DFT results

* Sr2PdIn3 [#194]: r2SCAN meta-GGA n(Pd 4d) per atom summed over filled states 9.4, occupied Pd 4d band center relative to the Fermi level -2.83 eV, n(In 5s) per atom summed over filled states 1.3, occupied In 5s band center relative to the Fermi level -5.51 eV, n(In 5p) per atom summed over filled states 2.5, occupied In 5p band center relative to the Fermi level -2.34 eV